Q: What does r2SCAN meta-GGA give for Cl on O's site next to Ge on Al's site in alpha-Al2O3 in R-3c (charge 0) (remark: such values missed their lab check, which had only other elements)?
A: The initial-state Al 2p BE shift vs. pristine bulk (one atom at 2.5 Å from the defect center, lower-valued of 2 distinct environments there) is -0.07 eV, the initial-state ΔEB(Al 2p) w.r.t. perfect crystal (one atom at r = 2.5 Å from defect center, higher-valued of 2 site types at this r) is 0.07 eV and the Al 2p XPS binding energy shift from the pristine host (initial-state approximation, one atom 3.1 Å away from the defect center) is 0.16 eV.